When Cs3CoFeWN4 (space group P-1, no. 2) is calculated with HSE06 hybrid DFT, the calculated smallest direct gap is 2.04 eV.
When Cs2LiLuCl6 (space group Fm-3m, no. 225) is calculated with r2SCAN meta-GGA, the magnetic moment is 0.00 μ_B/atom.
When Y3Ru4Si4 (space group I4/mmm, no. 139) is calculated with r2SCAN meta-GGA, the ⟨γ⟩_Wulff is 1.40 J/m^2, the dominant facet family's share of the equilibrium crystal shape (ECS) area is 48 %, the equilibrium morphology flatness is 2.31, the degree of elongation of the equilibrium particle shape is 1, the Wulff crystal sphericity is 0.83 and the formation energy of a 5 nm nanoparticle is -0.693 eV atom⁻¹.
We ran r2SCAN meta-GGA on SrSi2S5 (space group R-3c, no. 167) and found that its formation energy is -1.23 eV atom⁻¹.
When a (021)-oriented surface of GeSeF2 (space group Pna21, no. 33) is calculated with r2SCAN meta-GGA, the specific surface energy is 0.09 J/m^2.
When ZrAgIn (space group Pnma, no. 62) is calculated with r2SCAN meta-GGA, the magnetic moment is 0.00 μ_B/atom.
When a (0001)-oriented surface of Y4O4NI (space group P-3m1, no. 164) is calculated with r²SCAN+rVV10, the valence band maximum below the vacuum level is 5.43 eV.
When CsPd2Sn (space group Pmmn, no. 59) is calculated with r2SCAN meta-GGA, the V/N is 29.8 Å^3/atom.
We ran HSE06 hybrid DFT on CaMg9Si10As20 (space group I-4, no. 82) and found that its calculated band-gap energy (incl. SOC) is 1.76 eV.
When a (110)-oriented surface of TiV2O7 (space group C2/c, no. 15) is calculated with r2SCAN meta-GGA, the specific surface energy is 0.27 J/m^2.
When Mg9In14GeS32 (space group R3m, no. 160) is calculated with r2SCAN meta-GGA, the magnetic moment is 0.00 μ_B/atom.
When Sc2O3 (scandia) (space group Pbcn, no. 60) is calculated with HSE06 hybrid DFT, the formation energy is -3.66 eV atom⁻¹. In the lab, Sc2O3 (Ia-3) shows a formation enthalpy of -1908 kJ/mol.
We ran r²SCAN+rVV10 on AgCuGaBS4 (space group Pc, no. 7) and found that its volumetric mass density is 4.57 g cm⁻³, its formation energy ΔE_cp relative to the most competing phases is 12 meV per atom and its energy of cohesion is 4.15 eV atom⁻¹.
When Zr6CuAu2 (space group I4/mmm) is calculated with r2SCAN meta-GGA, the shear modulus is 47 GPa and the modulus of elasticity is 125 GPa.
We ran r2SCAN meta-GGA on CsCu5AuP2 (space group P4/mmm, no. 123) and found that its shear modulus is 20 GPa and its modulus of elasticity is 50 GPa.
When La32BTe23 (space group I-4) is calculated with r²SCAN+rVV10, the volumetric mass density is 7.01 g cm⁻³, the formation energy ΔE_cp relative to the most competing phases is 48 meV per atom, the energy of cohesion is 5.04 eV atom⁻¹ and the density of states at the Fermi level is 0.46 per eV per atom.